Compound & Symmetry & Functional & Result \\
\hline
Ce6TaO12 & R-3 & r2SCAN+U & net magnetic moment 0.26 μB/atom \\
BaZn$_2$Al$_2$ & I4/mmm, tetragonal & r2SCAN & volume 22.2 Å³/atom \\
Y$_8$Ge$_3$AsTe$_4$ & R-3m, rhombohedral & r2SCAN+rVV10 & quadrupole coupling size (As) 8.51 MHz; highest NQR line (As) 4.26 MHz \\
Ru$_6$ZnP$_4$ & P-6m2, hexagonal & r2SCAN & field gradient Vzz (Zn) 0.46 ×10²¹ V/m²; field gradient's asymmetry (Zn) 0.00; quadrupole coupling size (Zn) 1.36 MHz; highest NQR line (Zn) 0.407 MHz \\